Simulation summary

At the GGA-PBEsol level, Cs2Cu2Cd2Se3S (#8) (+1.5% axial strain in the [100] direction) (remark: doubtful) shows a reciprocal of the direction-averaged inverse hole effective mass of 1.167 mₑ. At the GGA-PBEsol level, MgGe2Sn2O5 (#8) (remark: doubtful: the cell's symmetry or starting geometry may have kept it from a lower structure) shows a reciprocal of the direction-averaged inverse hole effective mass of 1.511 mₑ.